Compound & System & Method & Remark & max. F depth relative to the highest host atom (positive below, negative above) [Å] & Projectile–Cu distance of closest approach [Å] & max. recoil energy (target Cu atoms) [eV] \\
\hline
clean Cu(111) & one impact of a neutral 25 eV F atom, incident along the normal, on a line that passes 0.71 Å from Cu at the top and 1.90 Å from Cu at the top, slab at 0 K & r2SCAN molecular dynamics & one trajectory, not a mean & -0.52 & 1.17 & 10.11 \\